First-principles data

crystal	case	functional	remark	transition level above valence band of amorphous SiO2 (0/-1) [eV]	transition level below conduction band of amorphous SiO2 (0/-1) [eV]
Si_C substitutional defect near the SiO2-on-4H-SiC polar-face interfaces (model 3)	C-terminated (000-1) 4H-SiC/SiO2 interface 2, site 3.0 Å from it on the 4H-SiC side, bonded to 4 Si	HSE06	one site in one model; one charge is only metastable; this method missed its lab check	5.95	1.52